Calculated properties

crystal  system  theory  remark  result
hydroxylated monoclinic ZrO2(-111), with 4.5 bridging OH per nm², carrying the product of O-H* + MoO2(acac)2 → O-MoO2(acac)* + Hacac  reaction MoO2(acac)* + H2 → (MoO2(acac)·H2)* (with its H-H bond parted), 1.33 nm² cell, gas at 10 Pa  transition-state theory on ωB97M-V//r²SCAN+rVV10  not checked against measurements; a lower path may exist; its electronic state is in doubt; the product can fall back, so it assumes a further step that takes 1 s; with estimated vibrations  log10 of the net rate per site in s⁻¹ at 150 °C, for this reaction in the absence of competing ones -14.9; log10 of the net rate per site in s⁻¹ at 250 °C, for this reaction in the absence of competing ones -11.5; log10 of the net rate per site in s⁻¹ at 350 °C, for this reaction in the absence of competing ones -9.1; log10 of the net rate per site in s⁻¹ at 450 °C, for this reaction in the absence of competing ones -7.6
amorphous Ta2O5 with 4.7 OH per nm²  H2O adsorbed on a full inhibitor layer of ethanol (bound by EtOH + OH* → C2H5O* + H2O; 4.7 per nm²), 1.27 nm² cell, gas at 10 Pa  transition-state theory on HSE06-D3(BJ)//r²SCAN+rVV10  r2SCAN+rVV10 missed its lab check on layers' densities and losses; one patch of a glass that a learned potential made; the slab has a lower form  log10 θ_eq of the intact molecule at 250 °C, neglecting reactions -7.5
a-Al2O3 (7.2 OH/nm²) bearing O-Co(CO)2* formed by O-H* + CpCo(CO)2 → O-Co(CO)2* + CpH  H2 adsorbed, 1.11 nm² cell, gas at 10 Pa  transition-state theory on r²SCAN+rVV10  not checked against measurements; one patch of a glass that a learned potential made; the slab has a lower form  log10 θ_eq of the intact molecule at 250 °C, neglecting reactions -8.0
TiN(100) (clean surface)  reaction SiMe2(nOct)(NMe2) → C12H28NSi* + H* (by C-H scission, on the surface's metal atoms; SiMe2(nOct)(NMe2) = (dimethylamino)dimethyl(octyl)silane), 1.78 nm² cell, gas at 10 Pa  transition-state theory on optB88-vdW//r²SCAN+rVV10  r2SCAN+rVV10 missed its lab check on sticking probabilities; crowded by its periodic images; with estimated vibrations  Arrhenius activation energy for reaction from the adsorbed state (250 °C) 1.66 eV; log k (base 10, k in s⁻¹) for the surface reaction from the adsorbed state at 250 °C -3.1; log10(k_rev/s⁻¹) at 250 °C 2.5; base-10 logarithm of the reactive sticking coefficient, 250 °C -6.8
amorphous SiO2 with 4.1 × 10¹⁴ F atoms/cm²  reaction F* + MoOCl4 → MoOFCl4* (bound by one of its O in the place of that F), 1.45 nm² cell, gas at 10 Pa  transition-state theory on ωB97M-V//r²SCAN+rVV10  r2SCAN+rVV10 missed its lab check on sticking probabilities; one patch of a glass that a learned potential made; the product can fall back, so it assumes a further step that takes 1 s; the slab has a lower form; with estimated vibrations  log10 of the net rate per site in s⁻¹ at 150 °C, for this reaction in the absence of competing ones -20.6; log10 of the net rate per site in s⁻¹ at 250 °C, for this reaction in the absence of competing ones -19.3; log10 of the net rate per site in s⁻¹ at 350 °C, for this reaction in the absence of competing ones -18.5; log10 of the net rate per site in s⁻¹ at 450 °C, for this reaction in the absence of competing ones -17.8
amorphous HfO2 surface bearing 6.7 OH groups per nm²  trimethylindium adsorbed on a full inhibitor layer of aniline (bound by aniline + OH* → C6H6N* + H2O; 4.2 per nm²), less one molecule per cell,, 1.19 nm² cell  optB88-vdW//r²SCAN+rVV10  not checked against measurements; one patch of a glass that a learned potential made  molecular adsorption energy (negative if bound) -0.88 eV
bare Ru(0001)  reaction [C5HF6O2]* + Ru(tmm)(CO)3 → [C5HF6O2]Ru(tmm)(CO)2* + CO (Ru(tmm)(CO)3 = tricarbonyl(trimethylenemethane)ruthenium) at a full inhibitor layer of hexafluoroacetylacetone (enol) (bound by Hhfac → C5HO2F6* + ½ H2; 2.5 per nm²), 1.57 nm² cell  optB88-vdW//r²SCAN+rVV10  not checked against measurements; from a constrained structure, not a true saddle  E_TS relative to the separated reactants 2.10 eV; activation barrier relative to the adsorbed state 2.68 eV
clean W(110)  H2O adsorbed on a full inhibitor layer of isopropanol (bound by iPrOH → C3H7O* + ½ H2; 4.0 per nm²), 1.48 nm² cell  rev-vdW-DF2//r²SCAN+rVV10  r2SCAN+rVV10 missed its lab check on layers' densities and losses; includes a rearrangement of the surface  molecular adsorption energy (negative if bound) -0.43 eV
clean Co(0001)  reaction C6H17N2Si* → CH2* + C5H15N2Si* at a full inhibitor layer of bis(dimethylamino)dimethylsilane (bound by SiMe2(NMe2)2 → SiC6H17N2* + ½ H2; 0.7 per nm²), 1.47 nm² cell  transition-state theory on rev-vdW-DF2//r²SCAN+rVV10  r2SCAN+rVV10 missed its lab check on layers' densities and losses; with estimated vibrations  forward Arrhenius activation energy at 250 °C 0.11 eV; log10(k_f/s⁻¹) at 250 °C 11.9; log10 of forward reaction events per site per second at 250 °C, disregarding the reverse reaction 11.8
clean Cu(111)  reaction Hf(NMe2)4 → Hf(NMe2)3* + NMe2* (Hf(NMe2)4 = tetrakis(dimethylamido)hafnium) at a full inhibitor layer of butanoic acid (bound by nPrCOOH → C4H7O2* + ½ H2; 6.1 per nm²), less one molecule per cell,, 1.48 nm² cell, gas at 10 Pa  transition-state theory on r²SCAN+rVV10  not checked against measurements; a higher saddle may lie on the way; a surface atom is drawn up, over an unknown barrier; an unconfirmed saddle; the inhibitors move aside, over an unknown barrier; with estimated vibrations  log10 of the frequency factor for reaction of the adsorbed molecule in s⁻¹ at 250 °C 9.9; log k (base 10, k in s⁻¹) for the surface reaction from the adsorbed state at 250 °C -21.0
clean Pt(111)  reaction C5H14NSi* → CH2* + C4H12NSi* at a full inhibitor layer of (dimethylamino)trimethylsilane (bound by SiMe3(NMe2) → SiC5H14N* + ½ H2; 1.8 per nm²), 1.67 nm² cell  RPBE//r²SCAN+rVV10  r2SCAN+rVV10 missed its lab check on layers' densities and losses  energy barrier 0.85 eV
β-Si3N4(0001) with Si-H and NH surface densities of 6.0 and 6.0 nm⁻²  tricarbonyl(2,3-dimethylbutadiene)ruthenium adsorbed, 1.50 nm² cell  transition-state theory on optB88-vdW//r²SCAN+rVV10  not checked against measurements  log10 of the rate coefficient for molecular desorption in s⁻¹ at 150 °C 10.3; log10 of the rate coefficient for molecular desorption in s⁻¹ at 250 °C 11.8; log10 of the rate coefficient for molecular desorption in s⁻¹ at 350 °C 12.8
bare TiN(100) versus amorphous HfO2 with 6.7 OH per nm²  initial uptake of tetrakis(tert-butoxo)hafnium with no inhibitor, precursor at 10 Pa  transition-state theory on rev-vdW-DF2//r²SCAN+rVV10 (no better than guessing on published processes)  this method missed its lab check on sticking probabilities; first steps on ideal surfaces, not a film's selectivity; one patch of a glass that a learned potential made; this approach missed its lab check on selectivity; uptake on TiN(100) may be too high  orders of magnitude in uptake-rate ratio, TiN(100) over HfO2, at 150 °C 0.0; orders of magnitude in uptake-rate ratio, TiN(100) over HfO2, at 250 °C 0.0
OH/H-terminated Si0.5Ge0.5(100) (Si-OH and Ge-H on every dimer, alternating from side to side along the row)  reaction MoOCl4 → MoOCl3* + Cl* (opening one of the surface's Si-Ge bonds), 1.22 nm² cell, gas at 10 Pa  transition-state theory on r²SCAN+rVV10  this method missed its lab check on sticking probabilities; a lower path may exist; an electron probably moves on adsorption; one random arrangement of the alloy; the product can fall back, so it assumes a further step that takes 1 s; the saddle covers only part of the step; the saddle may be that of another motion; with estimated vibrations  log10 of the net rate per site in s⁻¹ at 150 °C, for this reaction in the absence of competing ones -3.5; log10 of the net rate per site in s⁻¹ at 250 °C, for this reaction in the absence of competing ones -2.9; log10 of the net rate per site in s⁻¹ at 350 °C, for this reaction in the absence of competing ones -2.6; log10 of the net rate per site in s⁻¹ at 450 °C, for this reaction in the absence of competing ones -3.2
amorphous WO3 with 4.1 OH per nm² (a model of tungsten's native oxide)  reaction C4H10O3P* + H2 → BuPO3H2 + H* at a full inhibitor layer of butylphosphonic acid (bound by BuPO3H2 + OH* → PC4H10O3* + H2O; 1.4 per nm²), 1.46 nm² cell, gas at 10 Pa  transition-state theory on HSE06-D3(BJ)//r²SCAN+rVV10  r2SCAN+rVV10 missed its lab check on layers' densities and losses; a lower path may exist; one patch of a glass that a learned potential made  Arrhenius activation energy for reaction from the adsorbed state (250 °C) 2.17 eV; log k (base 10, k in s⁻¹) for the surface reaction from the adsorbed state at 250 °C -10.4; log10(k_rev/s⁻¹) at 250 °C 2.9; base-10 logarithm of the reactive sticking coefficient, 250 °C -23.7